With SevenNet-0 (machine-learned potential), we obtain for rhombohedral CuYOS (R3m) an energy of formation of -1.85 eV per atom.